When Si-site In (next to 2 Nb, 9 Si and 3 Ta) in Nb2TaSi6 [C222] (1/24 substitution) is calculated with LDA, the density of states within about 0.4 eV of the Fermi level is 0.316 states/eV per atom. When Ta-site Hf (site 5 of 5) in W8Nb3Ta5 [Cmm2] (20% Hf-doped) is calculated with PBEsol, the density of states within about 0.4 eV of the Fermi level is 0.805 states/eV per atom. When Sn4Se3STe4 [Cm] is calculated with MACE-MPA-0 (machine-learned potential) (remark: doubtful: it includes the strain energy of another functional's geometry), the energy of mixing from SnSTe and SnSeTe in the P21/m structure is 2.219 meV/atom. We ran r2SCAN on Ni2Fe3Mn [P4mm] (remark: doubtful: it relaxed to a cell whose proportions differ from the given one's by over 8%) and found that its density of states within about 0.2 eV of the Fermi level is 0.827 states/eV per atom, its spin polarisation near the Fermi level is -68.09 % and its largest spin moment on one atom is 3.662 μB. We ran LDA on KNa2P [Fm-3m] and found that its calculated band gap is 0.77 eV. When Y4Sb3 [I-43d] is calculated with OFR2, the density of states within about 0.4 eV of the Fermi level is 0.916 states/eV per atom. When AlCu4Sc5 [P4/mmm] is calculated with r2SCAN, the lattice constant a is 3.251 Å, the lattice constant c is 16.52 Å, the density is 4.814 g/cm³, the mean distance to the nearest neighbour is 2.808 Å and the shortest distance between two atoms is 2.779 Å. When AlGaIn2N2P2 [Pm] is calculated with r2SCAN, the mean distance from Ga to its nearest neighbour is 2.021 Å and the mean distance from In to its nearest neighbour is 2.226 Å. We ran HSE06 on a (100)-oriented surface of Pt2GeSn [Pmmn] (4.0 Å slab) (remark: doubtful: it includes the strain energy of another functional's geometry) and found that its surface energy is 0.89 J/m2. We ran HSE12 on Al2Ga4BiScN8 [Pm] and found that its calculated band gap is 1.36 eV. When the (010) surface of PdZn5 [Cmmm] (17.3 Å film) is calculated with HSE06, the work function is 4.40 eV. We ran r2SCAN on Nb-site Zr (site 3 of 3) in PtRu6Nb5 [C2/m] (1/10 substitution) and found that its lattice constant a is 8.042 Å, its lattice constant b is 12.86 Å, its lattice constant c is 4.317 Å, its mean distance from the doped site to its 8 nearest neighbours is 2.741 Å and its change in volume per atom is 0.729 %. When a sheet of HfS2 [R-3m] (3 layers) is calculated with HSE12, the electron affinity is 4.91 eV. When AlLu2LaO6 [Pmn21] is calculated with PBEsol, the hole mass (harmonic mean over directions) is 1.763 m_e. When a neutral Al-on-Rh antisite in Al3RhCa2 [P63/mmc] (36-atom supercell) is calculated with PBEsol, the density of states within about 0.4 eV of the Fermi level is 0.469 states/eV per atom. When BiHgBaNa [F-43m] is calculated with r²SCAN+SOC, the mean electron mass is 0.28 m_e.